Calculated properties

At the rev-vdW-DF2 level, SiCl2I2 adsorbed on Si-terminated MnP-type RhSi(011) (axes b < a < c) shows a nearest-neighbour I_ads–Si_surf distance of 2.91 Å, a nearest-neighbour I_ads–Rh_surf distance of 2.81 Å, a maximum Cl-Si bond length within the adsorbate of 2.07 Å and a maximum Si-I bond length within the adsorbate of 2.57 Å.

According to DFT-r2SCAN, an As–N defect pair (As_Si–N_O) in α-quartz silicon dioxide (P3₂21) (charge 0) (remark: such values missed their lab check) has an initial-state Si 2p core-level shift ΔE_B with respect to the perfect crystal for the atom at 3.8 Å from the defect centre of 0.00 eV and an initial-state O 1s core-level shift ΔE_B with respect to the perfect crystal for the atom at 3.9 Å from the defect centre of -0.05 eV.

At the DFT-PBEsol level, NiZr₄P (P4/mcc) (r2SCAN structure) shows a mean Fermi velocity v_F of 2.64 ×10⁵ m/s.

According to DFT-HSE06, polar orthorhombic (Pca21) ZrO2 with Si on 6.25% of the cation sites (stress-free, one quasi-random Zr30Si2O64 cell, single domain, axis 1 the long one and 3 along the polarization as counted from fluorite) (remark: not checked against measurements; the polar phase is strongly distorted) has an elastic stiffness constant C11 of 251 GPa, an elastic stiffness constant C22 of 361 GPa, an elastic stiffness constant C33 of 367 GPa, an elastic stiffness constant C23 of 119 GPa, an elastic stiffness constant C13 of 64 GPa and an elastic stiffness constant C12 of 94 GPa.

At the harmonic transition-state theory on r²SCAN+rVV10//rev-vdW-DF2 level, the reaction Mo((CH3)3CN)2(N(CH3)2)2* → Mo((CH3)3CN)(N(CH3)2)2* + (CH3)3CN* on Mo(110) precovered with 4.6 NH per nm² (1.75 nm² cell) (remark: the same calculation in rev-vdW-DF2 missed its lab check on clean surfaces' barriers; may be too fast, as any rise to the separated fragments isn't counted) shows a log10 of the rate constant of the forward reaction in s⁻¹ at 200 °C of 6.8, a log10 of the rate constant of the forward reaction in s⁻¹ at 300 °C of 8.0, a log10 of the rate constant of the forward reaction in s⁻¹ at 400 °C of 8.8 and a log10(s_r) at 300 °C, with s_r the reactive sticking coefficient without blocking by the layer of 0.0.

According to rev-vdW-DF2, the reaction RhCl(CO)* → RhCl* + CO* on Rh(111) precovered with 6.0 N per nm² (1.01 nm² cell) (remark: this method missed its lab check on clean surfaces' barriers; the layer has a lower arrangement that the search missed; the barrier may be too high, as the path starts above the reactants' lowest state; the layer rearranges into a higher form than its reference, and a lower one may exist) has a reaction barrier measured from the adsorbed reactant of 0.72 eV, a reverse activation energy relative to the separately adsorbed products of 0.77 eV and a transition-state energy relative to that on the clean surface, both referenced to the gas phase of 0.93 eV.

According to ωB97M-V//r²SCAN+rVV10, SF6 adsorbed on hydroxylated hexagonal La2O3(0001), with 10.0 OH per nm² (coverage 0.83 per nm², intact) (remark: not checked against measurements; one of several forms of this termination; the surface is metastable, as it has a lower form; at best metastable, as a reacted form is lower in r2SCAN+rVV10) has an adsorption energy E_ads (negative = exothermic) of -0.35 eV.

At the DFT-r2SCAN level, O vacancy (V_O) in an MIM stack of monoclinic ZrO₂(010) with TiN(001) electrodes, 5.5 more O atoms/nm² (9.7 Å from the electrode's outer plane at interface 2, in the monoclinic ZrO2, at a site bonded to 4 Zr, 9.2×10¹³ per cm²) (remark: one site in one model; not checked against measurements) shows an E^f at E_F of the metal electrode, vs. O₂ molecules of 6.37 eV, a scavenging energy to move this site's O into the electrode (negative if favourable), on an inner site of the electrode's N, which is pushed towards the interface or into it of 5.51 eV, an O scavenging energy with this site's O substituting at an already empty N site in the electrode (negative = energy gain) of 1.52 eV and a ΔE for O transfer from this site to the nearest interface (negative = exothermic) of 4.50 eV.

According to ωB97M-V//ωB97X-D3(BJ), the gas-phase dissociative electron attachment e⁻ + In(acac)3 → In(acac)2 + acac⁻ (acac: acetylacetonato) (remark: not checked against measurements) has a thermodynamic energy threshold E_thr at 0 K of 1.15 eV.

At the HSE06 on r²SCAN geometries level, Zr substituting for In at the (111) coherent twin boundary in InAs (indium(III) arsenide) (F-43m) (a rotation twin, charge +1) (remark: not checked against measurements) shows a dopant segregation energy at the site closest to the fault plane, taken from the side of the polar fault with the lower dopant energy, negative values meaning segregation is favored of -0.056 eV.

At the r²SCAN+rVV10//rev-vdW-DF2 level, bond cleavage in (CH₃)₃CNH₂* yielding CH₃C(CH₂)(CH₃)NH₂* and H* on the Mo/N-terminated (001) facet of β-phase Mo₂N (remark: not checked against measurements) shows a Δ_rE for separately adsorbed species of -0.24 eV.

At the ωB97M-V//ωB97X-D3(BJ) level, the gas-phase reaction BCl₃ + (CH₃)₂NNH₂ → BCl₂NHN(CH₃)₂ + HCl shows an Eckart tunnelling factor κ at 100 °C for the highest TS of 1.4, an Eckart tunnelling factor κ at 200 °C for the highest TS of 1.3, an Eckart tunnelling factor κ at 300 °C for the highest TS of 1.2 and an Eckart tunnelling factor κ at 400 °C for the highest TS of 1.1.

At the LAK + Boltzmann transport with a constant mean free path level, Cu3Au-type Ir₃Nb (r2SCAN structure) (remark: the same calculation in r2SCAN missed its lab check) shows an initial slope dρ_H/dB of the ordinary Hall resistivity at 295 K (negative if electron-like) of 0.444 ×10⁻¹⁰ m³/C.

According to r²SCAN + Landauer transport, Mo at the (11-23)[1-100] symmetric tilt grain boundary in hcp Ru (substituting for Ru, 3.63 solute atoms per nm²) (remark: this method missed its lab check on pure metals' clean boundaries; may not be converged) has an additional specific resistance due to the solute of 0.013 fΩ m², a resistance–area product (RA) of 0.662 fΩ m², an average probability of electron reflection of 53.5 % and a Landauer G/A of 0.8087 ×10¹⁵ S/m².

At the HSE06-D3(BJ)//r²SCAN+rVV10 level, the reaction O-H* + Ru(dmbd)(CO)3 → O-Ru(CO)3(dmbd·H)* (Ru(dmbd)(CO)3 = tricarbonyl(2,3-dimethylbutadiene)ruthenium) on wurtzite CoO(0001) with 5.7 bridging OH per nm² (a model of native cobalt oxide) (1.40 nm² cell) (remark: r2SCAN+rVV10 missed its lab check on barriers; a lower path may exist) shows an energy barrier with respect to the adsorbed state of 1.78 eV and a ΔE_TS (vs. separated reactants) of 1.00 eV.

According to DFT (LDA), polar o-Hf₀.₅Zr₀.₅O₂ with 3.12% of the cations replaced by Ca and 1.56% of the O sites left vacant as compensation ((111) film at -2% biaxial strain, one quasi-random Zr16Hf15CaO63 cell, lowest unconstrained path found for polarization reversal in 32 formula units) (remark: not checked against measurements) has a switching barrier E_b of 30.0 meV per formula unit.